Calculated properties

crystal; system; theory; shortest Y–O bond length (central atom to ligand) [angstrom]; longest Y(center)–O(ligand) distance [angstrom]; O-Y-O bond angle (min.) [degrees]; widest angle at yttrium between two Y–O bonds [degrees]
gaseous Y(OH)(OiPr)2; name: hydroxodiisopropoxoyttrium; ωB97X-D3(BJ); 2.033; 2.042; 119; 121